6-layer MoS2 slab with the stacking sequence AbA BcB AbA BcB AbA BcB, registry given bottom first, anions in caps by optB86b-vdW (remark: not checked against measurements) → spacing between the facing atomic planes of layers 1 and 2 (from the bottom) 3.037 Å, spacing between the facing atomic planes of layers 2 and 3 (from the bottom) 3.036 Å, spacing between the facing atomic planes of layers 3 and 4 (from the bottom) 3.036 Å, spacing between the facing atomic planes of layers 4 and 5 (from the bottom) 3.036 Å, spacing between the facing atomic planes of layers 5 and 6 (from the bottom) 3.039 Å
5-layer stack of WS2 in AbA BcB CbC BcB CaC stacking, registry given bottom first, anions in caps by optB86b-vdW (remark: not checked against measurements) → spacing between the facing atomic planes of layers 1 and 2 (from the bottom) 3.066 Å, spacing between the facing atomic planes of layers 2 and 3 (from the bottom) 3.073 Å, spacing between the facing atomic planes of layers 3 and 4 (from the bottom) 3.074 Å, spacing between the facing atomic planes of layers 4 and 5 (from the bottom) 3.067 Å
AbA-BcB-AbA-BcB-AbA-stacked 5-layer MoSe2, registry given bottom first, anions in caps by rev-vdW-DF2 (remark: not checked against measurements) → spacing between the facing atomic planes of layers 1 and 2 (from the bottom) 3.153 Å, spacing between the facing atomic planes of layers 2 and 3 (from the bottom) 3.154 Å, spacing between the facing atomic planes of layers 3 and 4 (from the bottom) 3.154 Å, spacing between the facing atomic planes of layers 4 and 5 (from the bottom) 3.153 Å
4-layer stack of GaS in AbbA BccB CaaC AbbA stacking, registry given bottom first, anions in caps by r²SCAN+rVV10 → spacing between the facing atomic planes of layers 1 and 2 (from the bottom) 3.185 Å, spacing between the facing atomic planes of layers 2 and 3 (from the bottom) 3.178 Å, spacing between the facing atomic planes of layers 3 and 4 (from the bottom) 3.185 Å
AbA-BcB-CaC-stacked WSe2/MoSe2/WSe2 heterotrilayer (bottom layer first), sites labeled bottom to top, uppercase for anions and lowercase for cations, strained to the same lattice parameter by rev-vdW-DF2 (remark: not checked against measurements) → spacing between the facing atomic planes of layers 1 and 2 (from the bottom) 3.166 Å, spacing between the facing atomic planes of layers 2 and 3 (from the bottom) 3.172 Å
a 5-layer stack of WSe2 in AbA BcB CbC BaB AcA stacking, sites lettered from the bottom, anions in capitals by optB86b-vdW (remark: not checked against measurements) → spacing between the facing atomic planes of layers 1 and 2 (from the bottom) 3.198 Å, spacing between the facing atomic planes of layers 2 and 3 (from the bottom) 3.188 Å, spacing between the facing atomic planes of layers 3 and 4 (from the bottom) 3.198 Å, spacing between the facing atomic planes of layers 4 and 5 (from the bottom) 3.198 Å
5-layer stack of BN in Ab Bc Ab Ca Ac stacking, registry given bottom first, anions in caps by DFT-LDA (remark: not checked against measurements) → spacing between the facing atomic planes of layers 1 and 2 (from the bottom) 3.226 Å, spacing between the facing atomic planes of layers 2 and 3 (from the bottom) 3.232 Å, spacing between the facing atomic planes of layers 3 and 4 (from the bottom) 3.228 Å, spacing between the facing atomic planes of layers 4 and 5 (from the bottom) 3.248 Å
a 3-layer stack of WSi2N4 in AbBcBbA BcCaCcB CaAbAaC stacking, sites lettered from the bottom, anions in capitals by rev-vdW-DF2 (remark: not checked against measurements) → spacing between the facing atomic planes of layers 1 and 2 (from the bottom) 2.997 Å, spacing between the facing atomic planes of layers 2 and 3 (from the bottom) 2.997 Å
AbA-BcB-CaC-stacked WS2/MoS2/WS2 heterotrilayer (bottom layer first), sites labeled bottom to top, uppercase for anions and lowercase for cations, strained to the same lattice parameter by r²SCAN+rVV10 (remark: not checked against measurements) → spacing between the facing atomic planes of layers 1 and 2 (from the bottom) 3.116 Å, spacing between the facing atomic planes of layers 2 and 3 (from the bottom) 3.122 Å
4-layer stack of H-MoTe2 in AbA CaC AcA CaC stacking, registry given bottom first, anions in caps by r²SCAN+rVV10 → spacing between the facing atomic planes of layers 1 and 2 (from the bottom) 3.570 Å, spacing between the facing atomic planes of layers 2 and 3 (from the bottom) 3.526 Å, spacing between the facing atomic planes of layers 3 and 4 (from the bottom) 3.530 Å
a 4-layer stack of InSe in AbbA BccB AbbA BccB stacking, sites lettered from the bottom, anions in capitals by rev-vdW-DF2 (remark: not checked against measurements) → spacing between the facing atomic planes of layers 1 and 2 (from the bottom) 3.012 Å, spacing between the facing atomic planes of layers 2 and 3 (from the bottom) 3.008 Å, spacing between the facing atomic planes of layers 3 and 4 (from the bottom) 3.012 Å
stack of α-In2Se3 (fourfold side down), α-In2Se3 (fourfold side up) and α-In2Se3 (fourfold side down) (bottom to top) in AbBcA CbAaC BcCaB stacking, registry given bottom first, anions in caps by rev-vdW-DF2 (remark: not checked against measurements) → spacing between the facing atomic planes of layers 1 and 2 (from the bottom) 2.923 Å, spacing between the facing atomic planes of layers 2 and 3 (from the bottom) 3.031 Å